Computed values

ωB97X-D3(BJ) gives the reactant complex of the gas-phase oxidative addition Rh(Me-amd)(CO) + HCl → RhH(Me-amd)Cl(CO) (singlet; Me-amd: N,N'-dimethylacetamidinate) a ΔS with respect to the free reactants at 298 K and 1 bar of -128.6 J/(mol K) and a total Hirshfeld charge of the reactant 1 fragment of -0.18 e.

ωB97X-D3(BJ) predicts that the gas-phase adduct of BCl3 with H2O2 preceding protonolysis to BCl2OOH and HCl (in the singlet electronic state) has a ΔS with respect to the free reactants at 298 K and 1 bar of -156.6 J/(mol K) and a total Hirshfeld charge of the reactant 1 fragment of -0.28 e.

ωB97X-D3(BJ) gives the reactant complex of the gas-phase reaction MoO2Br2 + SiH3NHSiH3 → MoO(N(SiH3)2)(OH)Br2 (singlet; second reactant: a molecular model of an imide bridge; surface modeled: silicon nitride) a ΔS with respect to the free reactants at 298 K and 1 bar of -195.7 J/(mol K) and a total Hirshfeld charge of the reactant 1 fragment of -0.17 e.

ωB97X-D3(BJ) gives the post-reaction complex of the silylation WOF4 + Si2H6 → WO(SiH3)F3 + SiH3F in the gas phase (in the singlet electronic state) a ΔS with respect to the free reactants at 298 K and 1 bar of -130.5 J/(mol K) and a total Hirshfeld charge of the reactant 1 fragment of -0.20 e.

ωB97X-D3(BJ) predicts that the reactant complex of the gas-phase ligand exchange Ti(CH3)2Cp2 + AlH3 → TiH(CH3)Cp2 + AlH2(CH3) (singlet) has a ΔS with respect to the free reactants at 298 K and 1 bar of -133.8 J/(mol K) and a total Hirshfeld charge of the reactant 1 fragment of 0.28 e.

ωB97X-D3(BJ) gives the reactant complex of the gas-phase oxidative addition Ru(dmbd)(CO)2 + HCl → RuH(dmbd)Cl(CO)2 (singlet; dmbd: 2,3-dimethylbutadiene) a ΔS with respect to the free reactants at 298 K and 1 bar of -134.0 J/(mol K) and a total Hirshfeld charge of the reactant 1 fragment of -0.17 e.

ωB97X-D3(BJ) gives the pre-reaction complex of the gas-phase reaction Si(OCH3)3(CH2CH2CH3) + B(OH)(OSiH3)2 → Si(OCH3)2(CH2CH2CH3)(OB(OSiH3)2) + CH3OH (singlet; second reactant: a molecular model of boron's hydroxyl; surface modeled: silica) a ΔS with respect to the free reactants at 298 K and 1 bar of -183.6 J/(mol K) and a total Hirshfeld charge of the reactant 1 fragment of 0.11 e.

ωB97X-D3(BJ) predicts that the reactant complex of the gas-phase abstraction NiCl2 + CH3 → NiCl + CH3Cl (doublet) (remark: spin-contaminated) has a ΔS with respect to the free reactants at 298 K and 1 bar of -127.6 J/(mol K), a d(Ni–C) of the additional bond between the reactants of 1.95 Å, a Mayer bond index of the additional Ni–C bond joining the two reactants of 0.84, a total Hirshfeld charge of the reactant 1 fragment of -0.14 e and a spin density summed over the first reactant's atoms of 1.27.

ωB97X-D3(BJ) predicts that the reactant complex of the gas-phase protolysis MoOCl4 + (CH3)3CNH2 → MoO((CH3)3CNH)Cl3 + HCl (in the singlet electronic state) has a ΔS with respect to the free reactants at 298 K and 1 bar of -178.1 J/(mol K) and a total Hirshfeld charge of the reactant 1 fragment of -0.12 e.

ωB97X-D3(BJ) gives the reactant-complex minimum on the gas-phase potential energy surface for the oxidative addition CuCl + HI → CuHClI (in the singlet electronic state) a ΔS with respect to the free reactants at 298 K and 1 bar of -114.9 J/(mol K) and a total Hirshfeld charge of the reactant 1 fragment of -0.24 e.

ωB97X-D3(BJ) gives the reactant complex for gas-phase abstraction from WOCl4 by CH3 to give WOCl3 and CH3Cl (multiplicity = 2) a ΔS with respect to the free reactants at 298 K and 1 bar of -107.2 J/(mol K), a d(W–C) of the additional bond between the reactants of 2.92 Å, a Mayer bond index of the additional W–C bond joining the two reactants of 0.30, a total Hirshfeld charge of the reactant 1 fragment of -0.08 e and a spin density summed over the first reactant's atoms of 0.17.

ωB97X-D3(BJ) predicts that the product complex of the gas-phase protolysis Ir(EtCp)(chd) + CH3OH → Ir(CH3O)(chd) + EtCpH (singlet; EtCpH: 1-ethylcyclopentadiene, chd: 1,3-cyclohexadiene) has a ΔS with respect to the free reactants at 298 K and 1 bar of -164.0 J/(mol K) and a total Hirshfeld charge of the reactant 1 fragment of 0.19 e.